compound & symmetry & system & functional & remark & ⁷³Ge Fermi contact hyperfine interaction [MHz] & anisotropic ⁷³Ge hyperfine coupling constant b (A∥ = a + 2b) [MHz] \\
\hline
zincblende Si₀.₅Ge₀.₅ & F4̄3m & vacancy–Sn defect pair (V(Si)–Sn(Ge)), an ordered alloy, charge -1, spin 1/2, about Cs symmetry, nucleus: Ge with 3 Si at 2.40 to 2.46 Å and 1 Sn at 2.94 Å, 3.75 Å from the atom with the most spin & PBEsol on HSE06 geometries & sensitive to the k-mesh; rough, as it's sensitive to the k-mesh; the isotropic part lacks core polarization & 11.1 & 0.60 \\
diamond-cubic Ge & Fd-3m & S on Ge's site next to interstitial O, at the measured lattice, charge +1, spin 1/2, about C1 symmetry, nucleus: Ge with 4 Ge at 2.44 to 2.45 Å, 6.11 Å from the atom with the most spin & HSE06 & the isotropic part lacks core polarization & -15.5 & -0.96 \\
α-alumina & R3̄c & Ge–Ca defect pair (Ge(Al)–Ca(Al)), charge +1, spin 1/2, about C1 symmetry, nucleus: Ge with 6 O at 1.88 to 1.92 Å, part of the defect, 5.3 Å from the atom with the most spin & HSE06 & the isotropic part lacks core polarization & 0.12 & -0.03 \\
rutile germanium dioxide & - & Rh-on-Ge substitution (Rh(Ge)), charge 0, spin 1/2, about D2h symmetry, nucleus: Ge with 6 O at 1.86 to 1.92 Å, 2.9 Å from the atom with the most spin, mean of 2 alike & HSE06 & the isotropic part lacks core polarization & 1.97 & -0.07 \\
cubic yttrium oxide & Ia3̄ & Hf–Ge defect pair (Hf(Y)–Ge(Y)), charge -1, spin 1/2, on the Y site with 6 O at a mean 2.28 Å and the Y site with 6 O at a mean 2.28 Å, about C1 symmetry, nucleus: Ge with 2 O at 1.91 to 1.95 Å, part of the defect and with the most spin & DD-PBE0 on HSE06 geometries & the isotropic part lacks core polarization & -51.8 & -29.2 \\